Computed values

caesium bismuthide [P213, No. 198] by DFT-PBE => density 4.62 g/cc, energy above the convex hull of competing phases 20 meV per atom, atomization energy per atom 1.50 eV atom⁻¹ [experiment: Cs3Bi (phase not stated): density 5 g/cm³ (X-ray density)]